r2SCAN+rVV10 gives amorphous Sn–As–Sb–Te (10 at.% Sn, 50 at.% As, 7 at.% Sb and 33 at.% Te) (remark: a learned potential made the glass; its conductivities tend to be high) a Cahill-Watson-Pohl minimum thermal conductivity at T = 300 K of 0.30 W m⁻¹ K⁻¹, a Cahill-Pohl minimum thermal conductivity at high temperature of 0.30 W m⁻¹ K⁻¹, a compressional wave velocity of 2.49 km/s and a transverse acoustic velocity of 1.38 km/s.